Calculated properties

magnesium oxide (MgO), vanadium incorporated on the magnesium sublattice, lowest-energy configuration for each charge state by HSE (remark: not checked against measurements) -> relaxation volume in charge state +1 with the Fermi level at the valence band maximum 0.3 Å³, ΔV_rel (q = +1, EF = EC) 10.6 Å³
Ge–Ge bond oxidation in Ge(GeH3)3-GeH3 (a germanium cluster model) by H2SO5 in aqueous solution, one-step oxidation by 1 molar preassociated etchant with 3 added explicit waters by ωB97M-V/SMD//B3LYP-D4 (remark: this method missed its lab check) -> electronic energy of the reactant complex relative to the isolated reactants -29.3 kJ/mol, electronic energy of the product complex relative to the isolated reactants -403.5 kJ/mol
near-interface Ge dangling bond with two Si and one Ge back-bonds at SiO2 on strain-relaxed Si0.75Ge0.25(001), 0.9 Å into the Si0.75Ge0.25 from interface 1, total charge 0, reaction: Ge• + H2O → Ge-OH + H by r2SCAN+rVV10 (remark: one path at one site in one model; the released atom ends up bonded, not free; not checked against measurements) -> relative energy of the initial state (zero: separated neutral dangling bond and H2O gas molecule) -0.14 eV, energy at the top of the minimum-energy path relative to the unreacted neutral dangling bond and isolated H2O 0.68 eV, relative energy of the final state (zero: separated neutral dangling bond and H2O gas molecule) -0.01 eV
amorphous In-Ga-Zn oxide (In:Ga:Zn = 1:3:6), 12 O atoms (those within 4 Å of the defect) at an O vacancy (charge 0; the missing O was bonded to 1 In, 1 Ga and 2 Zn; nearest metals Zn at 1.6 Å, Zn at 1.7 Å, In at 2.2 Å, Ga at 2.4 Å and Zn at 2.8 Å) by r²SCAN (remark: not checked against measurements; a learned potential made the glass) -> average initial-state O 1s core-level binding energy shift relative to the same atoms in the defect-free structure 0.04 eV
a free-standing (101) film of 8 cation layers cut from polar orthorhombic (Pca21) HfO2, polar axis c, with 5 H2O taken up on each face per 36 Å² cell by r2SCAN+rVV10 (remark: the same calculation in HSE06 missed its lab check; some molecules are loosely bound and turn easily; sensitive to the arrangement of H; the k-mesh can miss a band edge) -> ionisation energy from the bulk band edge (polarisation's positive face) 4.49 eV
aqueous cleavage of the Ge-O bond of GeH(GeH3)2-OH (a cluster model of germanium) by acid hydrolysis with H3O⁺, 3 extra explicit H2O, [etchant] = 1 M, associative pathway by r2SCAN-D4/SMD//B3LYP-D4 (remark: this method missed its lab check; no saddle was found, so a constrained structure stands in for it) -> ΔG_TS1 relative to the sum of the isolated reactants (Ge–O bond making, T = 25 °C) 26.4 kJ/mol, Gibbs free energy of TS2 (Ge–O bond cleavage) relative to the separated reactants at 25 °C 31.0 kJ/mol
a-InGaZnO (In:Ga:Zn = 5:1:6), O atom (bonded to 1 In, 1 Ga and 1 Zn; 3.94 Å from the defect) at an O vacancy holding one H (charge +1; as H on metal; the missing O was bonded to 3 In; nearest metals In at 2.1 Å, In at 2.3 Å, In at 2.5 Å, Zn at 3.4 Å and In at 3.5 Å) by r²SCAN (remark: not checked against measurements; a learned potential made the glass; without the cell's charged background, about 0.2 eV higher per unit of positive charge; with the core hole its sign may differ) -> O 1s binding energy shift in the initial-state approximation, relative to the O mean in the pristine film 0.32 eV, defect-induced initial-state shift in the O 1s binding energy of the same atom 0.11 eV
a-InGaZnO4 (low density, 5.24 g/cc), O atom (neighbours Ga at 1.81 Å (which has 4 O), Ga at 1.84 Å (4 O), Zn at 2.01 Å (4 O)), sample 8, generated by quenching, no defect introduced, smeared by 1 eV, energy axis anchored to the peak position measured for ZnO by LAK with a full core hole on r2SCAN geometries (remark: such values missed their lab check; a learned potential made the glass) -> oxygen K-edge photoabsorption onset (defined by σ reaching 0.25 Mb) 532.68 eV, spectral centroid Ec of the oxygen K-edge absorption in the range 528 to 548 eV 538.75 eV, O K-edge XAS peak position (1st of 2 peaks) 535.2 eV, energy position of oxygen K-edge XANES peak 2 of 2 546.4 eV
reaction TiCpCl3* → TiCl3* + (Cp)* on Al-terminated Al3Ti(110) precovered with 2.9 CH3CH(CH2)CH3 per nm², 1.4 nm² of surface per periodic cell by harmonic transition-state theory on RPBE//rev-vdW-DF2 (remark: the program warned about an electronic state; the barrier may be too high, as the path starts above the reactants' lowest state; the layer rearranges into a higher form than its reference, and a lower one may exist; the search may have missed a lower arrangement of the layer; may be too fast, as any rise to the separated fragments isn't counted; the reactant is unbound in this method, so this means little) -> lg(k_fwd/s⁻¹) at 200 °C -13.9, lg(k_fwd/s⁻¹) at 300 °C -9.3, lg(k_fwd/s⁻¹) at 400 °C -6.1
bixbyite indium oxide in Ia-3, No. 206, complex of titanium incorporated on the indium sublattice and magnesium incorporated on the indium sublattice, charge +1, spin 1/2, on the In site with 6 O at a mean 2.18 Å and the In site with 6 O at a mean 2.19 Å, about C1 symmetry, nucleus: Ti with 6 O at 1.93 to 2.06 Å, part of the defect, 1.93 Å from the atom with the most spin by HSE (remark: a lower, rearranged state exists) -> spin density integrated over the atom's Voronoi cell -0.052 electrons, site-projected net spin of s character (PAW sphere) -0.003 electrons, PAW-sphere p spin population of the atom -0.003 electrons, integrated d spin density inside the atomic PAW sphere -0.052 electrons
diamond cubic Si in Fd-3m, Au on Si's site next to interstitial Na, charge -1, spin 1/2, about C1 symmetry, nucleus: Au with 4 Si at 2.33 to 2.50 Å and 1 Na at 2.57 Å, part of the defect, 2.5 Å from the atom with the most spin by HSE (remark: transition-metal guests' couplings missed their lab check; the orbital term is left out, and may be large) -> ¹⁹⁷Au hyperfine A-tensor eigenvalue closest to zero 14.1 MHz, principal component of the ¹⁹⁷Au HFC tensor with the middle absolute value -35.5 MHz, largest-magnitude ¹⁹⁷Au hyperfine A-tensor eigenvalue -38.6 MHz, ¹⁹⁷Au isotropic hyperfine coupling from core spin polarization -9.84 MHz
P21/c Hf0.5Zr0.5O2 with 9.38% of the cations replaced by Sc and 9.38% by P, zero pressure, one Hf13Zr13Sc3P3O64 SQS by GGA-PBEsol (remark: not checked against measurements) -> total energy difference with respect to the polar Pca2_1 polymorph -84.0 meV per formula unit
a-InGaZnO (In:Ga:Zn = 3:1:1), O atom (bonded to 2 In and 1 Ga; to 2 In, 1 Ga and 1 Zn without the defect; 2.29 Å from the defect) at an O vacancy (charge +2; the missing O was bonded to 1 In and 2 Ga; nearest metals Ga at 2.1 Å, Ga at 2.2 Å, In at 2.8 Å, In at 3.4 Å and In at 3.5 Å) by HSE06 on r2SCAN geometries (remark: such values missed their lab check; a learned potential made the glass) -> electric quadrupole coupling constant C_Q of the O-17 nucleus 5.06 MHz
hydroxylated α-cristobalite SiO2(101) (single silanols, 4.9 OH/nm²), band of the wag of SiH2 bonded to N and O (mixed with the C-C stretch of CH3 bonded to C; one mode per cell) at the reacting site after the step O-SiMe3* + SiH2(NEt2)2 → O-SiH2(NEt2)* + SiMe3(NEt2) (earlier: SiMe3(NMe2) binds at O-H and loses NMe2 as HNMe2), cell covering 1.6 square nanometres by GGA-PBEsol (remark: such values missed their lab check in r2SCAN+rVV10; the product may have lower forms) -> harmonic frequency 898 cm-1
monoclinic zirconia, complex of yttrium incorporated on the zirconium sublattice and nitrogen incorporated on the oxygen sublattice, charge +3, spin 1/2, on the O site with 3 Zr at a mean 2.09 Å, about C1 symmetry, nucleus: O with 1 N at 1.34 Å and 3 Zr at 2.28 to 2.58 Å, 1.34 Å from the atom with the most spin by HSE -> smallest-magnitude principal value of the ¹⁷O hyperfine tensor 9.60 MHz, ¹⁷O HFC principal value Aii (second largest in magnitude) 12.1 MHz, oxygen-17 hyperfine interaction tensor eigenvalue farthest from zero -87.2 MHz, core-polarisation term of the isotropic ¹⁷O HFCC 25.2 MHz
amorphous In-Ga-Zn oxide (In:Ga:Zn = 2:3:1), In atom (bonded to 6 O; to 5 O without the defect; 3.54 Å from the defect) at an O vacancy (charge 0; the missing O was bonded to 2 In, 1 Ga and 1 Zn; nearest metals Zn at 1.6 Å, Ga at 1.7 Å, In at 2.4 Å, In at 2.6 Å and In at 3.5 Å) by r²SCAN (remark: such values missed their lab check, which had only other elements; a learned potential made the glass; the sign means little, as η is near 1) -> QCC C_Q for In-115 257 MHz, quadrupole asymmetry parameter η 0.98
the reaction 5 Ti(CH3)2Cp2(g) + 6 Si2Cl6(g) + 20 H2(g) → Ti5Si3(s) + 9 SiCl4(g) + 30 C2H4(g) by CCSD(T) with measured sublimation enthalpies and rev-vdW-DF2's formation energy of the solid -> 298 K reaction enthalpy 6.12 eV
gallium zinc oxide (amorphous, 1 Ga per 2 Zn), 84 O atoms, quenched, defect-free, sample ID 4 by LAK on r2SCAN geometries (remark: such values missed their lab check; a learned potential made the glass) -> ¹⁷O C_Q magnitude averaged over all sites 3.39 MHz, ⟨abs(C_Q)⟩ of ¹⁷O over the 39 sites with 3 metal–O bonds each 4.42 MHz, ⟨abs(C_Q)⟩ of ¹⁷O over the 45 sites with 4 metal–O bonds each 2.50 MHz
the reaction Hf(MeCp)(NH2)* → Hf(MeCp)* + NH2* on Hf/N-terminated HfN(100) by harmonic transition-state theory on RPBE//rev-vdW-DF2 -> lg(k_fwd/s⁻¹) at 200 °C -0.4, lg(k_fwd/s⁻¹) at 300 °C 1.9, lg(k_fwd/s⁻¹) at 400 °C 3.6, log₁₀(k_−1/s⁻¹), reverse step, per site with θ = 1 for each reacting adsorbate, T = 300 °C 9.8
germanium (Ge), complex of a substitutional sulfur dopant and a substitutional bismuth dopant, using measured cell parameters, net charge -1 by r²SCAN (remark: such values missed their lab check; one k-point can split like atoms by about 0.3 eV) -> Ge 2p binding-energy shift from the defect-free crystal in the initial-state approximation (average of 2 atoms 4.2 Å from the defect center) -0.47 eV, Ge 2p binding-energy shift from the defect-free crystal in the initial-state approximation (average of 2 atoms 4.3 Å from the defect center) -0.23 eV, Ge 2p binding-energy shift from the defect-free crystal in the initial-state approximation (average of 2 atoms 4.7 Å from the defect center) -0.28 eV, Ge 2p binding-energy shift from the defect-free crystal in the initial-state approximation (average of 3 atoms 4.9 Å from the defect center) -0.15 eV
subsurface interstitial N under the Si-terminated NbSi2(10-12) surface, 1.0 N atoms/nm², most stable site up to 2.15 Å deep by rev-vdW-DF2 -> max. host atom displacement 0.72 Å, E_strain(host) 0.98 eV
exchange reaction ZrH2F2(g) + SiH4(g) → ZrH3F(g) + SiH3F(g) by PW6B95-D3(BJ)//ωB97X-D3(BJ) (remark: not checked against measurements; the saddle lies below the separated products) -> enthalpy of the singlet transition state relative to the separated reactants at 298 K 89.0 kJ/mol
zirconium disilicide (ZrSi2) in Cmcm, No. 63, iridium impurity atoms dissolved, chemical-potential range limited by precipitation of the pure elements or by vacancies forming spontaneously, without other compounds as competing phases by r²SCAN (remark: this method missed its lab check) -> Q (V_Si mechanism, equilibrium, Zr-rich, from the most stable site) 1.94 eV, activation energy for Si-vacancy-mediated diffusion at equilibrium under Si-rich conditions, referenced to the most stable site 3.52 eV
4H-silicon carbide in P63mc, No. 186, complex of titanium incorporated on the silicon sublattice and sulfur incorporated on the carbon sublattice, 4H polytype, charge +1, spin 1/2, on the quasi-cubic site of C and the quasi-cubic site of Si, about Cs symmetry, nucleus: Si with 4 C at 1.83 to 1.91 Å, 3.23 Å from the atom with the most spin, mean of 2 alike by DD-PBE0 on HSE06 geometries (remark: not fully relaxed; the isotropic part lacks core polarization) -> isotropic ²⁹Si hyperfine parameter A_iso -12.4 MHz, ²⁹Si anisotropic hyperfine parameter b (with A∥ = a + 2b) -0.95 MHz
SiH3Cl* ⟶ SiH3* + Cl* on a 3.4 nm⁻² EtCp-precovered, Si-terminated CoSi2(111) surface, 1.49 nm² of surface per periodic cell by r2SCAN+rVV10//rev-vdW-DF2 (remark: not checked against measurements; the layer rearranges into a lower form than its reference; the surface itself rearranges; the layer has a lower arrangement that the search missed) -> ΔE of reaction with adsorbates at infinite separation -0.04 eV
Zn2SnO4 in P4122, Be on Zn's site, on the 4a site with 6 O neighbours at a mean 2.13 Å by r²SCAN -> net atomic charge of Be from Bader analysis, defect charge state 0 1.77 e
hydroxylated hexagonal La2O3(0001) with a surface OH concentration of 10.0 × 10¹⁴ cm⁻², O atom (bonded to H and C; donating an H bond to O) of intact adsorbed acetic acid, adsorbate coverage of 0.83 per nm² by HSE06 ΔSCF on r2SCAN+rVV10 geometries (remark: its lab check passed, but had no case like this; one of several forms of this termination; the surface is metastable, as it has a lower form; at best metastable, as a reacted form is lower; a bond of the surface opens; a little less sure, as it converged slowly) -> EB(O 1s) (adsorbate-free surface E_vac = 0, calibrated to one experimental line) 535.64 eV
V_O–2F complex near the SiO2/4H-SiC(11-20) interface, d_int = 0.6 Å (in a-SiO2, from interface #1) by r²SCAN (remark: one site in one model; not checked against measurements) -> binding energy (positive if bound) relative to 2 separate atoms of interstitial F 5.4 Å into the amorphous SiO2 (Fermi level at the VBM of 4H-SiC) 6.35 eV, binding energy (positive if bound) relative to 2 separate atoms of interstitial F 5.4 Å into the amorphous SiO2 (Fermi level at mid-gap of 4H-SiC) 3.74 eV, binding energy (positive if bound) relative to 2 separate atoms of interstitial F 5.4 Å into the amorphous SiO2 (Fermi level at the CBM of 4H-SiC) 1.14 eV
AlN(0001) with F:Al(top) = 3:4, etch step *AlF2 + *N + HF(g) + H2O(g) → *AlF2-F + *N-H + H2O(g) (HF splitting its H-F bond over AlF2 and N, with H2O as the proton's relay), computational cell spanning 1.00 nm² in the surface plane by RPBE//r2SCAN+rVV10 (remark: not checked against measurements; a barrierless path may exist; a higher saddle may lie on the way; a lower path may exist; other bonds change too; the polar slab has an unscreened field; the saddle covers only a later part of the step) -> overall energy barrier (largest increase from any state to a subsequent one, including desorption) 3.33 eV
subsurface interstitial O under the Si-terminated C49-TiSi2(021) surface, axes a < c < b, 1.2 O atoms/nm², most stable site up to 2.37 Å deep by rev-vdW-DF2 (remark: this method missed its lab check on pure metals; the real surface would probably be partly covered by its own adatoms; metastable, as a structure with a displaced host atom lies lower) -> O absorption energy relative to H2O(g) − H2(g) (negative if exothermic) 0.86 eV, relative energy (on-surface oxygen taken as zero) 2.22 eV
β-gallium oxide in C2/m, No. 12, complex of the lithium interstitial and beryllium incorporated on the gallium sublattice, charge 0, at a 4-fold site of Ga, Cs symmetry, local vibrational mode: the highest of 2 by HSE06 at r2SCAN's lattice (remark: its lab check passed, but had no case like this) -> harmonic vibrational frequency 983 cm-1
tungsten carbide (WC) in P-6m2, No. 187, substrate-free layer, 3.03 nm thick, parallel to the (10-10) plane, 24 atomic layers thick, inequivalent surfaces, C termination on top, current in the [0001] direction at 300 K by PBEsol + non-self-consistent spin-orbit coupling on rescaled r2SCAN geometries (remark: not checked against measurements; functionals differ widely on its moments) -> Sharvin conductance per width GSh/W at a Fermi-level offset of -0.2 eV 16.1 G₀/nm, Sharvin conductance per width GSh/W at a Fermi-level offset of -0.1 eV 15.2 G₀/nm, Sharvin conductance per width GSh/W at a Fermi-level offset of +0.1 eV 14.8 G₀/nm, Sharvin conductance per width GSh/W at a Fermi-level offset of +0.2 eV 14.1 G₀/nm